First-principles data

Task: estimate the LDA result for the IrRh(1 0 0) surface in Pmmn, no. 59 (film thickness 12.1 Å) (remark: doubtful).
Answer: electronic density of states near the Fermi level (within about 0.2 eV) 1.306 states/eV per atom

Q: What does GGA-PBEsol give for the W₃Mo₂Ni(0 1 0) surface in Amm2, no. 38 (film thickness 4.8 Å)?
A: The electronic density of states near the Fermi level (within about 0.2 eV) is 1.223 states/eV per atom.